Computed values

Hf2Ni12P7 [P-6], zirconium-on-hafnium substitution (ZrHf) (18-fold site), 1 out of 4
functional: N12
D(E) averaged from about 0.4 eV below to about 0.4 eV above EF: 0.470 states/eV per atom

Ru7B3 [P63mc], Cd substituting for Ru (site 1 of 3), 1 in 28
functional: r²SCAN+SOC
D(E) averaged from about 0.4 eV below to about 0.4 eV above EF: 0.809 states/eV per atom

Co4PtAl5 [P4/mmm]
functional: SOGGA
D(E) averaged from about 0.4 eV below to about 0.4 eV above EF: 0.431 states/eV per atom

LaZnGa3 [I4mm], neutral zinc interstitial (Zn(i)), 25-atom supercell
functional: EV93
D(E) averaged from about 0.4 eV below to about 0.4 eV above EF: 0.328 states/eV per atom

A15 V3Si [Pm-3n]
functional: DFT-PBEsol
D(E) averaged from about 0.4 eV below to about 0.4 eV above EF: 1.252 states/eV per atom

WPd2Ag [P4/mmm], gold-on-silver substitution (AuAg), 25% Au doping
functional: DFT-PBEsol
D(E) averaged from about 0.4 eV below to about 0.4 eV above EF: 0.558 states/eV per atom

Ca2MgCu3As4 [C222]
functional: HISS
D(E) averaged from about 0.4 eV below to about 0.4 eV above EF: 0.074 states/eV per atom

Mg3Ir2PtIn3 [P-62m]
functional: DFT-PBEsol
D(E) averaged from about 0.4 eV below to about 0.4 eV above EF: 0.420 states/eV per atom

SrAlO3 [Pm-3m]
functional: DFT-r2SCAN
D(E) averaged from about 0.4 eV below to about 0.4 eV above EF: 0.713 states/eV per atom
Hill shear modulus: 83.51 GPa
Hill Young's modulus EH: 215.1 GPa
C11: 288.1 GPa
C12: 109.2 GPa
C44: 79.77 GPa

HfSb2 [P4/nmm], Zr substituting for Hf, 1 in 8
functional: DFT-HSE06
D(E) averaged from about 0.4 eV below to about 0.4 eV above EF: 0.280 states/eV per atom

HfAuAl [P-6m2], neutral aluminum vacancy (VAl), 36-atom supercell
functional: WC
remark: doubtful
D(E) averaged from about 0.4 eV below to about 0.4 eV above EF: 0.550 states/eV per atom

Ba2AuTe2F2 [P-4m2], neutral barium vacancy (VBa), 28-atom supercell
functional: DFT (LDA)
D(E) averaged from about 0.4 eV below to about 0.4 eV above EF: 0.518 states/eV per atom

TaCr2 [Fd-3m]
functional: DFT-PBEsol
D(E) averaged from about 0.4 eV below to about 0.4 eV above EF: 1.058 states/eV per atom

ScTiIrCo [F-43m], neutral scandium-on-iridium antisite defect (ScIr), 32-atom supercell
functional: DFT-r2SCAN
D(E) averaged from about 0.4 eV below to about 0.4 eV above EF: 0.525 states/eV per atom
spin polarization P close to the Fermi level: 43.54 %
net magnetic moment of the simulation cell (spin only): 7.973 Bohr magnetons
maximum local spin moment: 1.531 Bohr magnetons

YPt3Ni2 [P6/mmm], Co substituting for Ni, 1 in 12
functional: OFR2
D(E) averaged from about 0.4 eV below to about 0.4 eV above EF: 0.894 states/eV per atom
spin polarization P close to the Fermi level: -3.39 %
net magnetic moment of the simulation cell (spin only): 1.069 Bohr magnetons
maximum local spin moment: 1.497 Bohr magnetons

VOF [P41212]
functional: DFT-PBEsol
D(E) averaged from about 0.4 eV below to about 0.4 eV above EF: 0.642 states/eV per atom
spin polarization P close to the Fermi level: 99.98 %
maximum local spin moment: 1.585 Bohr magnetons